DFT results

| Formula | Symmetry | System | Functional | Average DOS within approximately ±0.4 eV of the Fermi level [states/eV per atom] |
|---|---|---|---|---|
| tetragonal NbPd6Cu | P4/mmm, tetragonal | neutral missing Pd atom (V(Pd)) (next to 4 Nb and 8 Pd), 32-atom cell | rev-vdW-DF2 | 0.728 |
| tetragonal Ir3Pt | P4/mmm, tetragonal | Pd incorporated on the Pt sublattice (Pd(Pt)), 1 in 8 | LDA | 1.071 |
| hexagonal lanthanum aluminum germanide | P63/mmc, hexagonal | - | LDA | 0.441 |
| trigonal HfSnTe4 | P3m1, trigonal | Pb incorporated on the Sn sublattice (Pb(Sn)), 1 in 4 | r2SCAN+rVV10 | 0.318 |
| W2RhCo | I4/mmm | V substituting for W, 1 in 16 | r2SCAN+SOC | 0.576 |
| trigonal Ti3Ta2NbRu6 | P-3m1, trigonal | Zr incorporated on the Ta sublattice (Zr(Ta)), 1 in 8 | HISS | 0.452 |
| orthorhombic La2Zn4Al3Si | C222, orthorhombic | Au incorporated on the Zn sublattice (Au(Zn)) (site 2 of 3), 1 in 12 | r²SCAN | 0.281 |
| hexagonal Nb3V2N5 | P-6m2, hexagonal | As incorporated on the N sublattice (As(N)) (next to 3 Nb and 3 V), 1 in 20 | r2SCAN+D3(BJ) | 0.188 |
| tetragonal CaScPt2Al | I-4m2, tetragonal | neutral antisite Ca on the Sc sublattice (Ca(Sc)), 45-atom cell | TASK | 0.469 |
| rhombohedral Al4Ti3C6 | R-3m, rhombohedral | O incorporated on the C sublattice (O(C)) (next to 3 Al and 3 Ti), 4.17% O | r²SCAN | 0.166 |
| tetragonal Hf4NiSn | P4/mcc, tetragonal | Bi incorporated on the Sn sublattice (Bi(Sn)), 1 in 4 | GGA-PBEsol | 1.021 |
| orthorhombic ZrMo2ReS8 | Pmm2, orthorhombic | Fe incorporated on the Mo sublattice (Fe(Mo)) (site 2 of 2), 1 in 4 | vdW-DF-cx | 0.377 |